DFT results

* Sr2AlNbO6 (Fm-3m), Al on Nb's site: r²SCAN with HSE06 band edges ZPL position for electron capture by a center of charge -1 3.28 eV, lattice reorganization energy λ (e⁻ capture, initial q = -1) 0.98 eV, avg. phonon energy (e⁻ capture at q = -1) 61 meV, lower bound on the Huang–Rhys factor S for electron capture in charge state -1 16.1, classical barrier for nonradiative electron capture in the -1 charge state 1.34 eV, vertical emission energy for radiative electron capture by the -1 state 2.30 eV
* SrHf0.25Sn0.75O3 (I4/mcm, No. 140), chemically disordered alloy: r²SCAN (remark: The cell didn't keep the structure that is given, since the atoms of one kind of site moved 0.32 Å together, so its values are those of a distorted form) ΔE_f -2.78 eV atom⁻¹
* h-BN (P63/mmc), C on B's site next to a vacancy of N: HSE (remark: C_B–v_N can rearrange into a lower defect) binding energy E_b (Fermi level at the valence band maximum, isolated defects minus complex) -1.42 eV, binding energy E_b (Fermi level in the middle of the gap, isolated defects minus complex) 0.71 eV, binding energy E_b (Fermi level at the conduction band minimum, isolated defects minus complex) 3.98 eV, binding energy E_b (neutral defects, isolated defects minus complex) 2.13 eV
* Pd(IO3)2 (palladium iodate) (Pbca, No. 61), vacant O site, equilibrated with the material's decomposition phases, lattice site 8c (0.18, -0.01, 0.45): r²SCAN+rVV10 with HSE06 band edges defect formation energy E^f for a mid-gap Fermi level 0.92 eV
* ZnTi(BO3)2 (P21/c, No. 14), Li replacing Zn, under the most favorable growth conditions for the defect: r²SCAN with HSE06 band edges (remark: further charges may be stable) defect formation energy E^f for a mid-gap Fermi level 0.46 eV
* Mn3O4 (trimanganese tetraoxide) (I41/amd, No. 141), (001) surface, terminated by half a layer of Mn over Mn2O4, from the bulk band edges: r²SCAN+U ionization potential (IP) 5.39 eV
* Pb4ZrTi3O12 (PZT 25/75) (I4mm, No. 107), Al replacing Zr: HSE (remark: further charges may be stable) transition level ε(-/+) measured from the VBM 0.11 eV, transition level ε(-/+) measured down from the CBM 3.22 eV
* α-quartz silicon dioxide, defect pair of C replacing O and N replacing O: r²SCAN transition level ε(0/+) measured from the VBM 2.58 eV